First-principles data

## MgGeAl2In2O8 (Cm)
HSE06 results
volume: 11 Å³/atom

## CaNiO3 (P63mc)
PET-OMAD-S (machine-learned potential) results
volume: 11 Å³/atom

## CoAl7MoRu2 (Cm)
PET-OMat-S (machine-learned potential) results
volume: 14 Å³/atom

## Zn2AgMgTe4 (Ama2)
r²SCAN results
volume: 30 Å³/atom